{"formula": "a free-standing (100) film of 4 cation layers cut from antipolar orthorhombic (Pbca) Hf0.5Zr0.5O2", "case": "indexed on a 10.0 × 5.2 × 5.1 Å cell, Hf and Zr in alternate planes, bare", "xc": "HSE06 on r²SCAN+rVV10 geometries", "remark": "not checked against measurements", "surface energy (mean of both faces) [J/m2]": 1.84, "E − E(bulk monoclinic P21/c) [meV per cation]": 815.5, "total energy of the corresponding bulk phase relative to the bulk m-phase (P21/c) [meV per cation]": 55.4, "absolute vacuum-level difference between the two surfaces [eV]": 0.00}
{"formula": "self-supporting (110)-cut sheet of orthorhombic HfO2 (polar space group Pmn2_1, No. 31) made up of 5 layers of cations", "case": "2 O removed from each face of the 47 Å² slab cell with 2 F added for each one, indexed using cell edges of 3.4, 5.1 and 3.8 Å", "xc": "r²SCAN on r²SCAN+rVV10 geometries", "remark": "not checked against measurements", "surface energy (mean of both faces, relative to the crystal and free HF and H2O at 0 K) [J/m2]": -0.23, "excess energy over the bulk monoclinic (P21/c) polymorph and free HF and H2O molecules at 0 K [meV per cation]": 58.9, "total energy of the corresponding bulk phase relative to the bulk m-phase (P21/c) [meV per cation]": 125.0, "reaction energy relative to the bare film per O replaced by 2 F, consuming HF and releasing H2O (negative if favorable) [eV]": -2.388, "absolute vacuum-level difference between the two surfaces [eV]": 0.00}
{"formula": "freestanding ZrO2 membrane with (110) faces and 2 cation layers, derived from the centrosymmetric Pbcn polymorph", "case": "Miller indices referred to a 5.0 × 5.6 × 5.2 Å cell, clean surface, symmetry-constrained", "xc": "r²SCAN+rVV10", "remark": "not checked against measurements; the Pbcn crystal isn't quite a minimum; keeps its phase only while its symmetry is held", "surface energy (mean of both faces) [J/m2]": 1.63, "E − E(bulk monoclinic P21/c) [meV per cation]": 1135.3, "excess energy over the most stable geometry identified for the same slab [meV per cation]": 47, "absolute vacuum-level difference between the two surfaces [eV]": 0.00}